formula & symmetry & theory & density of states at the Fermi level [per eV per atom] \\
\hline
hexagonal La2NdAl6 & P6/mmm & r²SCAN & 0.511 \\
tetragonal Ta2NbBi & P4/mmm & r2SCAN+rVV10 & 0.95 \\
Hg2Zr5N4 & R-3m & r²SCAN & 0.29 \\
monoclinic KNi2As2 & C2/m & r²SCAN & 0.33 \\
trigonal Li4Sc5Po6Te4 & P-3m1 & r2SCAN+rVV10 & 0.178 \\
orthorhombic Cs2Ba8Pt3Au7 & Amm2 & PBE & 0.50 \\
trigonal Ti4As5 & P-3m1 & r²SCAN & 0.442 \\